Calculated properties

With r2SCAN, we obtain for CdHgS2 (space group P-4m2) (at 8 GPa) (remark: without LO-TO splitting) a maximum zone-center phonon frequency (no LO-TO splitting) of 322 cm⁻¹. Calculations on ordered In$_{0.25}$Ga$_{0.75}$As (space group Amm2) with mBEEF yield a mean atomic volume of 24.2 Å^3/atom. Calculations on Rh$_2$TiGe$_2$ (space group I4/mmm) ((001) in-plane biaxial strain of +3%) with PBEsol yield a density of electronic states g(E) within roughly 0.2 eV on either side of the Fermi level of 0.706 states/eV per atom, an E$_{strained}$ − E$_{unstrained}$ of 21.38 meV per atom and an average of the two in-plane principal stresses (tension taken as positive) of 6.790 GPa. With TM, we obtain for BaSrAuSb (space group F-43m) a formation energy per atom of -0.88 eV per atom. With PBEsol, we obtain for CuYSrS$_3$ (space group Cmcm) a hole eff. mass (directional harmonic avg.) of 0.575 m0. With HSE06, we obtain for WInN$_3$ (space group P2$_1$/m) a theoretical band gap of 2.05 eV. Calculations on ordered Hf$_{0.5}$Ti$_{0.5}$SiS$_4$ (space group I$\bar{4}$m2) with TASK yield a hole eff. mass (directional harmonic avg.) of 0.967 m0. Calculations on AlGaNAs (space group Pmn2$_1$) with PBEsol yield a crystal density of 4.800 g/cc, an average nearest-neighbor distance ⟨d$_{NN}$⟩ of 2.048 Å, a unit cell dimension a of 3.519 Å, a unit-cell edge length b of 6.359 Å, a lattice parameter c of 5.740 Å and an avg. NN distance at the As site (4 neighbors) of 2.402 Å. Calculations on ordered Mg$_{0.2}$Cd$_{0.8}$O (space group I$\bar{4}$) with r2SCAN (remark: without LO-TO splitting) yield a maximum zone-center phonon frequency (no LO-TO splitting) of 518 cm⁻¹. With PET-OMAD-S (machine-learned potential), we obtain for MoZr$_2$C$_2$N (space group P$\bar{3}$m1) a lowest ω$_{opt}$(Γ) (< 0 if imaginary) of 149.2 cm⁻¹. Calculations on Ca2Br3F (space group Pn-3m) with r2SCAN yield a formation energy per atom of -2.58 eV per atom. With rVV10, we obtain for Po$_3$TeSe$_8$ (space group P2/m) a mean atomic volume of 29.9 Å^3/atom. With r²SCAN+D4, we obtain for AlBNP (space group Pmm2) ((010) in-plane biaxial strain of -2%) a mean atomic volume of 10.8 Å^3/atom. With r²SCAN+rVV10, we obtain for CuCo$_2$Ti$_3$ (space group P$\bar{3}$m1) a density of electronic states g(E) within roughly 0.2 eV on either side of the Fermi level of 0.591 states/eV per atom, a spin polarization around the Fermi energy of 34.75 % and a maximum local spin moment of 1.470 μ_B. Calculations on MAX-phase InZr$_2$N ((11$\bar{2}$0) biaxial strain, ε$_∥$ = +2%, ε$_⊥$ = 0) with PBEsol yield a lowest ω$_{opt}$(Γ) (< 0 if imaginary) of 60.25 cm⁻¹. With PBEsol, we obtain for ordered AlP$_{0.8}$As$_{0.2}$ (space group I$\bar{4}$) a lowest ω$_{opt}$(Γ) (< 0 if imaginary) of 134.1 cm⁻¹, a ⟨ε$_∞$⟩ of 8.548, a direction-averaged lattice contribution to the thermal conductivity at 300 K of 38.12 W/(m·K), a 300 K lattice thermal conductivity (LTC) transverse to the c axis of 38.37 W/(m·K), a κ$_{ph}$ ∥ c at 300 K of 37.61 W/(m·K) and a mean phonon thermal conductivity κ$_{ph}$ at 300 K, excluding phonon-isotope scattering of 38.12 W/(m·K). Calculations on Ge$_3$Si$_2$C (space group I$\bar{4}$m2) with GFN1-xTB (tight binding) yield a bulk modulus of 95 GPa. Calculations on RuNbSi (space group P$\bar{6}$m2) ((10$\bar{1}$0) in-plane biaxial strain of +1%) with PET-OMat-S (machine-learned potential) yield a mean atomic volume of 15.2 Å^3/atom. Calculations on Nb2TaMo (space group Cmm2) with r2SCAN yield a density of electronic states g(E) within roughly 0.2 eV on either side of the Fermi level of 1.006 states/eV per atom, an average band velocity magnitude at E$_F$ of 5.055 10⁵ m/s, a direction-averaged ω$_p$ of 7.413 eV and a directionally averaged resistivity–mean free path product of 6.044 10⁻¹⁶ Ω m². With r2SCAN, we obtain for In3Al2P5 (space group I-4m2) (+2% biaxial strain in the (001) plane, other dimensions held) a lowest ω$_{opt}$(Γ) (< 0 if imaginary) of 60.27 cm⁻¹, a ⟨ε$_∞$⟩ of 8.820 and a polarization-averaged long-wavelength refractive index of 2.970. With r2SCAN, we obtain for Ni$_4$Co$_4$RuCu (space group P2/m) a crystal density of 9.520 g/cc, an average nearest-neighbor distance ⟨d$_{NN}$⟩ of 2.455 Å, a unit cell dimension a of 4.354 Å, a unit-cell edge length b of 2.482 Å, a lattice parameter c of 10.36 Å and a lattice parameter β (conventional cell) of 98.19 degrees. With HSE06+D3, we obtain for Al4TeSeS2Br4 (space group P1) an average distance from Te to its 3 nearest neighbors of 2.633 Å. Calculations on SnWS$_2$Te$_2$ (space group C2) with r2SCAN (remark: without LO-TO splitting) yield a maximum zone-center phonon frequency (no LO-TO splitting) of 470 cm⁻¹. Calculations on TiTaC (space group R3m) with PBEsol (remark: without LO-TO splitting) yield a maximum zone-center phonon frequency (no LO-TO splitting) of 691 cm⁻¹. With r²SCAN+rVV10, we obtain for BeAl2TeSe3 (space group P1) a CBM effective mass of 0.35 m0. With SCAN, we obtain for Al$_2$BiLaO$_6$ (space group Imm2) (remark: doubtful: it includes the strain energy of another functional's geometry) a formation energy per atom of -3.01 eV per atom. With HSE06, we obtain for CdAgCa$_2$ (space group P4/mmm) a formation energy per atom of -0.28 eV per atom. With PBEsol, we obtain for ordered Hf$_{0.5}$Zr$_{0.5}$Ti$_4$Mn (space group P$\bar{1}$) a bulk modulus of 130 GPa. With BEEF-vdW, we obtain for Cu$_3$IrHg$_2$ (space group R$\bar{3}$m) a theoretical band gap of 0.00 eV. Calculations on GaAl$_2$In$_3$Sb$_6$ (space group C2/m) with BLYP yield a density of electronic states g(E) within roughly 0.4 eV on either side of the Fermi level of 0.652 states/eV per atom. Calculations on SrLiAs (space group P$\bar{6}$m2) (using the LiSrP cell parameters) with rSCAN yield a theoretical band gap of 0.98 eV. With PET-OMAD-S (machine-learned potential), we obtain for ZrTaZn (space group Imma) a formation energy per atom of -0.08 eV per atom.